{"compound": "CuS2(10-10) surface", "space_group": "R-3m", "system": "t_film = 8.4 Å", "method": "SOGGA", "remark": "doubtful: it includes the strain energy of another functional's geometry", "surface energy [J/m²]": 0.5}
{"compound": "rocksalt ScSe", "space_group": "Fm-3m", "system": "C substitutional on Se, site fraction 1/16", "method": "DFT-PBEsol", "density of states within about 0.4 eV of the Fermi level [states/eV per atom]": 0.575}
{"compound": "CaNiAgGe", "space_group": "P4/nmm", "system": "(100) surface, 9.8 Å film", "method": "MS1", "calculated band gap [eV]": 0.0}
{"compound": "BiTe2", "space_group": "C2/m", "system": "2D slab, 3L", "method": "HISS", "calculated band gap [eV]": 1.1}
{"compound": "Rh2Al5", "space_group": "P6_3/mmc", "system": "Mg substitutional on Rh (12-fold site), site fraction 1/8", "method": "DFT-r2SCAN", "density of states within about 0.4 eV of the Fermi level [states/eV per atom]": 0.239}
{"compound": "Ruddlesden-Popper Sr3Fe2O6(101) surface", "system": "t_film = 11.2 Å", "method": "DFT-PBEsol", "remark": "not the ground state", "density of states within about 0.2 eV of the Fermi level [states/eV per atom]": 0.346, "spin polarisation near the Fermi level [%]": -65.78, "largest spin moment on one atom [μB]": 3.435}
{"compound": "Ti4MoN4", "space_group": "I4/m", "method": "HISS", "density of states within about 0.2 eV of the Fermi level [states/eV per atom]": 0.180}
{"compound": "U3O8", "space_group": "P-31m", "method": "BLYP+U+SOC", "largest spin moment on one atom [μB]": 0.709, "largest orbital moment on one atom, in size [μB]": 1.124}